Simulation summary

Within DFT-HSE06, K8BC7 [P1] (dopant pair: middle) is found to have a calculated width of the largest electronic gap close to E_F of 1.767 eV, a calculated occupied-unoccupied gap of 1.767 eV, a total spin magnetic moment of the cell of 2 μ_B, a maximum atom-resolved spin moment of 0.169 μ_B and a pair association energy (negative favors association) of -0.003 eV.
Within DFT-HSE06, YAuSi [P63/mmc] is found to have a density of states within about 0.4 eV of the Fermi energy of 0.331 states/eV per atom.
The (100) surface of Hf6FeNi [I4/mmm] (6.7 Å film) was studied in DFT-PBEsol, where its workfunction equals 3.93 eV.
Hg substituting for Tl in Tl2Pb2Se3 [P-1] (1 in 8) was studied in DFT-r2SCAN, where its length of lattice vector a equals 4.355 Å, its lattice parameter b equals 6.923 Å, its lattice parameter c equals 7.549 Å, its mean dopant–neighbour distance over the 7 closest atoms equals 3.364 Å and its lattice volume change on a per-atom basis equals -2.243 %.
A slab model of the (111) surface of K2TcCl6 (≈11 Å thick, K → Ag substitution at the outermost K sites) was studied in DFT (LDA), where its workfunction equals 6.26 eV.
Ca2Ir3RhP4 [C222] was studied in DFT (LDA), where its density of states within about 0.4 eV of the Fermi energy equals 0.441 states/eV per atom.
Within optPBE-vdW, a neutral vacant Ga site (VGa) (5-fold site) in Ca3Pt2Ga9 [C2/m] (supercell of 28 atoms) is found to have a density of states within about 0.4 eV of the Fermi energy of 0.356 states/eV per atom.
SrFe2ZrO6 [Pmn2_1] was studied in DFT-r2SCAN (remark: not the ground state), where its density of states within about 0.4 eV of the Fermi energy equals 0.267 states/eV per atom, its near-E_F spin polarization equals -43.38 % and its maximum atom-resolved spin moment equals 4.092 μ_B.
Within HISS, Ti3Ta2Ru4Co (1 1 0) [P4mm] (thickness t = 4.3 Å) is found to have a calculated band gap E_g of 0.00 eV.
A (001) film of Ag2In (about 12 Å thick ({0001} on the underlying hexagonal axes), with Sn for the outermost In) was studied in BEEF-vdW, where its density of states within about 0.2 eV of the Fermi energy equals 0.327 states/eV per atom.
Ca4Cd3Ag [Im-3m] was studied in DFT-HSE06, where its ΔH_f equals -0.30 eV/atom.
Within DFT-HSE06, Ti3Ni3PtBi4 [Cm] is found to have a ΔH_f of -0.44 eV/atom.